First-principles data

GGA-PBEsol predicts that the band of the Hf-O stretch of OH bonded to Hf (the highest in wavenumber of 3 such; one mode per cell) at the reacting site after the step O-Hf(C5H5)(OH)2* + H2O → O-Hf(OH)3* + CpH (earlier: HfCp(NMe2)3 binds at O-H and loses NMe2 as HNMe2, then H2O replaces the grafted group's NMe2 with OH, releasing HNMe2 (twice)) on SiO2(101) (α-cristobalite, 4.9 single silanols/nm²) (lateral cell size 1.6 nm²) (remark: such values missed their lab check in r2SCAN+rVV10; the product may have lower forms; less sure, as it couples to atoms that were held) has a harmonic wavenumber of 699 cm-1.